formula	symmetry	case	theory	diagonal component of the isotropic elastic dipole tensor, P_11 = P_22 = P_33 (charge state +1, E_F at VBM, positive for lattice expansion) [eV]
diamond-cubic Ge	Fd-3m	interstitial Ti, in its lowest form at each charge	DFT-r2SCAN	6.5